DFT results

Hf3Ni3Sb4 in I-43d, no. 220 by r2SCAN+rVV10 with the gap of HSE06, with independent particles → highest principal refractive index at 1550 nm 5.52